First-principles data

## Ni2CoHf2Si4 in No. 44
PBE results
DOS within ~0.2 eV of E_F: 0.679 states/eV per atom

## Pd3AlPb2Br2 in Imm2, at 4.5 GPa
rev-vdW-DF2 results
DOS within ~0.2 eV of E_F: 0.350 states/eV per atom

## BaNi2P2 in I4/mmm, +2% biaxial strain in the (001) plane
PBEsol+SOC results
DOS within ~0.2 eV of E_F: 0.721 states/eV per atom

## Mo3TaTi2 in No. 65, +2% biaxial strain in the (001) plane
PBE results
DOS within ~0.2 eV of E_F: 1.012 states/eV per atom

## Cu2AgCo in No. 123, at 2.5 GPa
PBEsol results
DOS within ~0.2 eV of E_F: 0.818 states/eV per atom
degree of spin polarisation around E_F: -67.71 %
largest single-site spin moment (m_max): 1.615 Bohr magnetons

## PtSb in No. 216
LDA results
DOS within ~0.2 eV of E_F: 0.703 states/eV per atom
Fermi velocity averaged over the Fermi surface: 7.861 10⁵ m/s

## NbTi3Si4 in Pmmm
PBE results
DOS within ~0.2 eV of E_F: 0.585 states/eV per atom

## Mn3Se2 in P4mm, +4.5% shear strain between [100] and [001]
PBEsol results
DOS within ~0.2 eV of E_F: 0.770 states/eV per atom
degree of spin polarisation around E_F: -28.93 %
largest single-site spin moment (m_max): 2.499 Bohr magnetons
total energy per atom referenced to zero strain: 3.964 meV per atom
shearing stress: 1.853 GPa

## GaInAsBi in No. 25
PBEsol results
remark: doubtful
DOS within ~0.2 eV of E_F: 0.086 states/eV per atom

## NbO2 in No. 141, +3% uniaxial strain along [001], other dimensions held
PBEsol results
DOS within ~0.2 eV of E_F: 0.261 states/eV per atom
total energy per atom referenced to zero strain: 8.145 meV per atom
longitudinal stress in uniaxial tension (+) or compression (−): 7.727 GPa

## CuCdO2 in No. 123
LDA results
DOS within ~0.2 eV of E_F: 0.205 states/eV per atom
Fermi velocity averaged over the Fermi surface: 5.882 10⁵ m/s

## InLiOTe in No. 25, +0.8% biaxial strain in the (001) plane
PBEsol+D3 results
DOS within ~0.2 eV of E_F: 0.228 states/eV per atom
Fermi velocity averaged over the Fermi surface: 4.476 10⁵ m/s

## TaSiC2 in No. 160
PBEsol results
DOS within ~0.2 eV of E_F: 0.386 states/eV per atom
Fermi velocity averaged over the Fermi surface: 3.713 10⁵ m/s

## NbWMo2 in Cmm2, +3% uniaxial strain along [100]
PBEsol results
DOS within ~0.2 eV of E_F: 0.509 states/eV per atom
Fermi velocity averaged over the Fermi surface: 6.698 10⁵ m/s

## Zn2CaSb2 in No. 164, +3% biaxial strain in the (0001) plane
PBEsol results
DOS within ~0.2 eV of E_F: 0.092 states/eV per atom

## ZnMg in No. 221
LDA results
DOS within ~0.2 eV of E_F: 0.307 states/eV per atom
Fermi velocity averaged over the Fermi surface: 12.93 10⁵ m/s

## RuNb in No. 194
PBEsol results
DOS within ~0.2 eV of E_F: 0.759 states/eV per atom
Fermi velocity averaged over the Fermi surface: 5.044 10⁵ m/s

## PtWTe4, sheet
MS2 results
DOS within ~0.2 eV of E_F: 0.768 states/eV per atom

## Mo2W in No. 69, +2.4% shear strain between [100] and [001]
PBEsol results
DOS within ~0.2 eV of E_F: 0.572 states/eV per atom
Fermi velocity averaged over the Fermi surface: 7.289 10⁵ m/s
total energy per atom referenced to zero strain: 3.450 meV per atom
shearing stress: 2.957 GPa

## fluorite-type Al2Pt in No. 225
r²SCAN results
DOS within ~0.2 eV of E_F: 0.376 states/eV per atom
Fermi velocity averaged over the Fermi surface: 10.34 10⁵ m/s
m.p.: 1809 K
experimental value: melting point 1406 °C (CaF2 type)

## AgCu2Ti in F-43m
LDA (VWN) results
DOS within ~0.2 eV of E_F: 0.875 states/eV per atom
Fermi velocity averaged over the Fermi surface: 3.056 10⁵ m/s

## GaAuLi2 in No. 216
LDA results
DOS within ~0.2 eV of E_F: 0.284 states/eV per atom
Fermi velocity averaged over the Fermi surface: 10.69 10⁵ m/s

## CoMoGe in No. 189, on the lattice of TiCoGe
PBE results
DOS within ~0.2 eV of E_F: 0.891 states/eV per atom
degree of spin polarisation around E_F: -15.61 %
largest single-site spin moment (m_max): 0.914 Bohr magnetons

## ZrH2 in No. 225, on the lattice of TiH2
r²SCAN results
DOS within ~0.2 eV of E_F: 0.348 states/eV per atom
Fermi velocity averaged over the Fermi surface: 3.200 10⁵ m/s
C11: 212.9 GPa
C12: 405.7 GPa
C44: -95.46 GPa